Simulation summary

Tm3Fe4Ge4 (Immm), (011) facet, Tm-terminated, with Fe beneath by r2SCAN meta-GGA (remark: 4f moments left out) -> atom-projected moment m of the Fe atoms closest to the surface 2.83 μ_B
UTeS (Pnma), (001) surface, ending in Te over U by r2SCAN meta-GGA -> atom-projected moment m of the U atoms closest to the surface 1.80 μ_B
CoSnF6 (R-3), (10-14) surface, ending in half a plane of F over half a plane of F and CoSnF2 by r2SCAN+U -> atom-projected moment m of the Co atoms closest to the surface 2.56 μ_B
SrV3O9 (C222_1), (010) facet, terminated by 2 O, with 2 V beneath by r2SCAN meta-GGA -> atom-projected moment m of the O atoms closest to the surface 0.16 μ_B
SmTiO3 (Pnma), (100) facet, terminated by 2 O, with Sm beneath by r2SCAN+U (remark: 4f moments left out) -> atom-projected moment m of the Ti atoms closest to the surface 0.54 μ_B
Ba7Nb(BO3)6 (R-3), (3-2-12) facet, O-terminated, with 2 O beneath by r2SCAN meta-GGA -> atom-projected moment m of the Nb atoms closest to the surface 0.00 μ_B
orthorhombic lanthanum ferrite (Pnma), (100) facet, terminated by 2 O, with La beneath by r2SCAN+U -> atom-projected moment m of the Fe atoms closest to the surface 3.77 μ_B
inverse spinel nickel gallate (P4_122), (001) facet, terminated by half a plane of Ga, with NiGaO4 beneath by r2SCAN+U -> atom-projected moment m of the Ni atoms closest to the surface 1.63 μ_B
LaVOSe2 (C2/m), (001) surface, ending in half a plane of Se over half a plane of V, half a plane of Se and LaSe by r2SCAN meta-GGA -> atom-projected moment m of the V atoms closest to the surface 1.81 μ_B
Sr3ScCrO6 (R-3c), (11-20) facet, terminated by 2 Sr, with 2 O beneath by r2SCAN+U -> atom-projected moment m of the Cr atoms closest to the surface 2.36 μ_B
manganese chromate (Cmcm), (011) facet, terminated by 4 O, with Cr beneath by r2SCAN+U -> atom-projected moment m of the Cr atoms closest to the surface 0.25 μ_B, atom-projected moment m of the Mn atoms closest to the surface 3.96 μ_B
Fe2Al (P-3m1), (01-11) surface, ending in Fe over Al by r2SCAN meta-GGA -> atom-projected moment m of the Fe atoms closest to the surface 2.72 μ_B
Co3Si (P6_3/mmc), (0001) facet, Co3Si-terminated, with Co3Si beneath by r2SCAN meta-GGA -> atom-projected moment m of the Co atoms closest to the surface 1.83 μ_B
MnOF2 (P2_1/c), (100) facet, terminated by half a plane of O, with half a plane of O and F beneath by r2SCAN meta-GGA -> atom-projected moment m of the O atoms closest to the surface 0.53 μ_B, atom-projected moment m of the Mn atoms closest to the surface 3.92 μ_B
GdBiO4 (C2/c), (021) facet, terminated by half a plane of O, with O, half a plane of O and O beneath by r2SCAN meta-GGA -> atom-projected moment m of the Gd atoms closest to the surface 6.85 μ_B
Fe2B (Fddd), (010) surface, ending in Fe over Fe2B2 by r2SCAN meta-GGA -> atom-projected moment m of the Fe atoms closest to the surface 2.92 μ_B